Simulation summary

Compound; Symmetry; Functional; Result
Ca₂Ni₇ZnAs₃; I4̄m2, tetragonal; DFT-r2SCAN; g(EF) 0.55 per eV per atom
TiMnRuRh; F4̄3m, cubic; DFT-r2SCAN; "ratio of absorption cross-section to particle volume for a small sphere suspended in water at wavelengths of 400 to 700 nm 8.4 μm²/μm³; ratio of absorption cross-section to particle volume for a small sphere suspended in water at wavelengths of 700 to 1350 nm 3.5 μm²/μm³"
Ca₅(PO₄)₃; P6₃/m, hexagonal; DFT-r2SCAN; number of electrons outside the atoms per formula unit 0.45
CoRhZnGe; F4̄3m, cubic; DFT-HSE06; theoretical energy gap 0.00 eV